Computed values

| Formula | Symmetry | Method | Electron band mass [m_0] |
|---|---|---|---|
| KCuCl2 | R-3m | r2SCAN+rVV10 | 0.66 |